{"formula": "ScHfPt4Al2", "sg": "P-6m2", "case": "Zr substituting for Hf, 1 in 4", "xc": "r2SCAN meta-GGA", "N(E) within ~0.4 eV of E_F [states/eV per atom]": 0.465}
{"formula": "Sr3InO", "sg": "Pm-3m, No. 221", "xc": "r2SCAN meta-GGA", "remark": "doubtful: the average over energy may be far from the value at the Fermi level itself, and can even change the other way", "N(E) within ~0.4 eV of E_F [states/eV per atom]": 0.641}
{"formula": "ScPdIn5", "sg": "P4/mmm, No. 123", "case": "hafnium on the scandium site (HfSc), sublattice concentration 1/4", "xc": "r2SCAN-L", "N(E) within ~0.4 eV of E_F [states/eV per atom]": 0.412}
{"formula": "RuO2 (ruthenium(IV) oxide)", "sg": "Pa-3, No. 205", "case": "rhodium on the ruthenium site (RhRu), sublattice concentration 1/8", "xc": "optB88-vdW", "N(E) within ~0.4 eV of E_F [states/eV per atom]": 0.514}
{"formula": "Ti5CuAl4", "sg": "P4/mmm", "case": "neutral Cu vacancy, 40-atom cell", "xc": "DFT-LDA", "N(E) within ~0.4 eV of E_F [states/eV per atom]": 0.943}
{"formula": "Ba3Ga2", "sg": "P4/mbm, No. 127", "case": "neutral gallium interstitial (Ga_{i}), 30-atom simulation cell", "xc": "DFT-LDA", "N(E) within ~0.4 eV of E_F [states/eV per atom]": 1.103}
{"formula": "HfPd9Bi2", "sg": "P4/mmm", "xc": "r2SCAN meta-GGA", "N(E) within ~0.4 eV of E_F [states/eV per atom]": 0.456}
{"formula": "W3Si4", "sg": "I4/mmm, No. 139", "xc": "rMS-RPBEl", "N(E) within ~0.4 eV of E_F [states/eV per atom]": 0.199}
{"formula": "Sn4Ge11Si", "sg": "P3m1, No. 156", "xc": "HSE06 hybrid DFT", "N(E) within ~0.4 eV of E_F [states/eV per atom]": 0.064}
{"formula": "Mn4RhAu3Sb4", "sg": "P-43m", "xc": "DFT-LDA", "N(E) within ~0.4 eV of E_F [states/eV per atom]": 0.397, "maximum spin magnetic moment on a single atom [Bohr magnetons]": 3.879, "MCA energy (positive for easy-axis anisotropy) [meV atom⁻¹]": 0.000, "magnetocrystalline anisotropy energy density (positive for an easy axis) [MJ/m³]": 0.000, "orbital magnetic moment of the most magnetic element [Bohr magnetons]": 0.040}
{"formula": "InSnSb", "sg": "P3m1, No. 156", "xc": "HSE06 hybrid DFT", "N(E) within ~0.4 eV of E_F [states/eV per atom]": 0.321}
{"formula": "CoAsS (cobalt sulfarsenide)", "sg": "Pmn21, No. 31", "case": "neutral arsenic on the cobalt site (AsCo), 24-atom simulation cell", "xc": "HSE06 hybrid DFT", "N(E) within ~0.4 eV of E_F [states/eV per atom]": 0.149}
{"formula": "Ba4CuAgO8", "sg": "Cmmm", "xc": "r2SCAN meta-GGA", "N(E) within ~0.4 eV of E_F [states/eV per atom]": 0.503, "excess enthalpy over a mechanical mixture of I4/mmm Ba2CuO4 and I4/mmm Ba2AgO4 [meV atom⁻¹]": -0.413}
{"formula": "BaAu8Cu4", "sg": "C2/m, No. 12", "xc": "r2SCAN meta-GGA", "remark": "doubtful", "N(E) within ~0.4 eV of E_F [states/eV per atom]": 0.242}
{"formula": "TiV5Sb2", "sg": "P-4m2, No. 115", "case": "indium on the antimony site (In_{Sb}), sublattice concentration 1/8", "xc": "DFT (PBEsol)", "N(E) within ~0.4 eV of E_F [states/eV per atom]": 1.186}
{"formula": "Ba6PdN", "sg": "C2/m", "xc": "r2SCAN meta-GGA", "N(E) within ~0.4 eV of E_F [states/eV per atom]": 0.955}
{"formula": "SrPd2As4", "sg": "I4/mmm, No. 139", "xc": "r2SCAN meta-GGA", "N(E) within ~0.4 eV of E_F [states/eV per atom]": 0.310, "Hill-averaged shear modulus G_H [GPa]": 16.81, "VRH-averaged elastic modulus E [GPa]": 47.02, "elastic stiffness constant C11 [GPa]": 125.2, "elastic stiffness constant C12 [GPa]": 46.34, "elastic stiffness constant C13 [GPa]": 59.60}
{"formula": "TiCuAl", "sg": "I4mm, No. 107", "case": "silver on the copper site (AgCu), sublattice concentration 1/9", "xc": "r2SCAN+rVV10", "N(E) within ~0.4 eV of E_F [states/eV per atom]": 0.642}
{"formula": "Ba2Au3InGa4", "sg": "P-4m2, No. 115", "xc": "HSE06 hybrid DFT", "N(E) within ~0.4 eV of E_F [states/eV per atom]": 0.422}
{"formula": "Sc2Ni3Si", "sg": "P63/mmc, No. 194", "xc": "DFT-LDA", "N(E) within ~0.4 eV of E_F [states/eV per atom]": 0.632}
{"formula": "TaIr7", "sg": "Fm-3m, No. 225", "case": "neutral tantalum on the iridium site (TaIr) (next to 12 Ir), 32-atom simulation cell", "xc": "DFT (PBEsol)", "N(E) within ~0.4 eV of E_F [states/eV per atom]": 0.743}
{"formula": "Sn2Si4C3Ge3", "sg": "Pm", "case": "neutral Si vacancy (site 3 of 4), 24-atom cell", "xc": "DFT-LDA", "N(E) within ~0.4 eV of E_F [states/eV per atom]": 0.251}
{"formula": "AuCu2In", "sg": "I-4m2, No. 119", "case": "neutral indium on the gold site (InAu), 36-atom simulation cell", "xc": "HSE06 hybrid DFT", "N(E) within ~0.4 eV of E_F [states/eV per atom]": 0.205}
{"formula": "ZrRh2Cu", "sg": "Fm-3m, No. 225", "case": "nickel on the copper site (NiCu), sublattice concentration 1/8", "xc": "DFT (PBEsol)", "N(E) within ~0.4 eV of E_F [states/eV per atom]": 0.763, "spin polarisation near the Fermi level [%]": -9.77, "M_tot per cell [Bohr magnetons]": 1.911, "maximum spin magnetic moment on a single atom [Bohr magnetons]": 0.764}
{"formula": "HfMoO4", "sg": "Cmmm", "case": "neutral Hf vacancy, 24-atom cell", "xc": "DFT (PBEsol)", "N(E) within ~0.4 eV of E_F [states/eV per atom]": 0.242, "spin polarisation near the Fermi level [%]": 49.77, "M_tot per cell [Bohr magnetons]": 3.998, "maximum spin magnetic moment on a single atom [Bohr magnetons]": 0.637}
{"formula": "Pt3Ag3Te8", "sg": "R-3m, No. 166", "xc": "TASK", "N(E) within ~0.4 eV of E_F [states/eV per atom]": 0.457}
{"formula": "AlGeTe3", "case": "bismuth on the germanium site (BiGe) in a sheet, sublattice concentration 1/4", "xc": "DFT-LDA", "N(E) within ~0.4 eV of E_F [states/eV per atom]": 0.426}
{"formula": "AuSb2S2", "sg": "P-1", "case": "Cd substituting for Au, 1 in 6", "xc": "BEEF-vdW", "N(E) within ~0.4 eV of E_F [states/eV per atom]": 0.252}
{"formula": "Mg5Rh2Pt", "sg": "Pbam, No. 55", "case": "neutral rhodium on the platinum site (RhPt), 32-atom simulation cell", "xc": "LAK", "N(E) within ~0.4 eV of E_F [states/eV per atom]": 0.350}
{"formula": "NbNi2", "sg": "P63/mmc, No. 194", "case": "neutral niobium on the nickel site (NbNi) (site 1 of 2), 36-atom simulation cell", "xc": "SG4", "N(E) within ~0.4 eV of E_F [states/eV per atom]": 1.268}
{"formula": "ZrTa2MoS8", "sg": "Pmm2, No. 25", "case": "neutral tantalum monovacancy (VTa) (site 2 of 2), 24-atom simulation cell", "xc": "r2SCAN+rVV10", "remark": "doubtful: the cell, or its vacuum, may be too small for this result", "N(E) within ~0.4 eV of E_F [states/eV per atom]": 0.301, "spin polarisation near the Fermi level [%]": 24.93, "M_tot per cell [Bohr magnetons]": 2.996, "maximum spin magnetic moment on a single atom [Bohr magnetons]": 0.502}
{"formula": "Y5Ir3", "sg": "P63/mcm", "case": "Ta substituting for Y (14-fold site), 1 in 20", "xc": "r2SCAN+SOC", "N(E) within ~0.4 eV of E_F [states/eV per atom]": 0.710}